Computed values

We ran r2SCAN on Y4Ag3Al in P4/mmm and found that its resistivity times mean free path along worst axis is 20.0 ×10⁻¹⁶ Ω m².

When ZnFeTi in I4mm is calculated with r2SCAN, the resistivity times mean free path along worst axis is 38.3 ×10⁻¹⁶ Ω m² and the spin polarisation of current is 12 %.

When IrP4 in P2_1/c is calculated with r2SCAN, the resistivity times mean free path along worst axis is 125 ×10⁻¹⁶ Ω m².

When Ga4Ni6Ca in P-6m2 is calculated with r2SCAN, the resistivity times mean free path along worst axis is 19.0 ×10⁻¹⁶ Ω m².

We ran r2SCAN+rVV10 on BiCuSrAs in P4/nmm and found that its resistivity times mean free path along worst axis is 130 ×10⁻¹⁶ Ω m².

When Ca6Tl5Sn in Cmmm is calculated with r2SCAN, the resistivity times mean free path along worst axis is 21.4 ×10⁻¹⁶ Ω m².

We ran r2SCAN on CaZrCo4P4 in P4/mmm and found that its resistivity times mean free path along worst axis is 22.0 ×10⁻¹⁶ Ω m² and its spin polarisation of current is 38 %.

When CaZn2AlSi in Imm2 is calculated with r2SCAN, the resistivity times mean free path along worst axis is 50.5 ×10⁻¹⁶ Ω m².

We ran r2SCAN on CoLa2N3 in Immm and found that its resistivity times mean free path along worst axis is 273 ×10⁻¹⁶ Ω m² and its spin polarisation of current is -48 %.

When Pd4YLaSi4 in P4/mmm is calculated with r2SCAN, the resistivity times mean free path along worst axis is 15.2 ×10⁻¹⁶ Ω m².

When RhCa4Ba2 in I4/mmm is calculated with r2SCAN, the resistivity times mean free path along worst axis is 64.5 ×10⁻¹⁶ Ω m² and the spin polarisation of current is -66 %.

When Nb4Ba4O11 in P4/mmm is calculated with r2SCAN, the resistivity times mean free path along worst axis is 76.5 ×10⁻¹⁶ Ω m².